Computed values

amorphous InGaZnO4, Ga atom (neighbours O at 1.86, 1.89, 1.89, 1.98 and 2.18 Å; nearest metal Zn at 2.91 Å; 4.01 Å from the defect) at interstitial H (charge 0; as H on metal; nearest metals Zn at 1.7 Å, Ga at 2.4 Å, In at 2.7 Å, Zn at 2.8 Å and Ga at 2.9 Å) by HSE06 on r2SCAN geometries (remark: a learned potential made the glass; the structure isn't a minimum in HSE06; this form is never the stable one in HSE06) → s-projected atomic spin population (PAW sphere) -0.001 electrons, p-orbital spin population in the atom's PAW sphere 0.001 electrons, d-orbital spin population in the atom's PAW sphere 0.001 electrons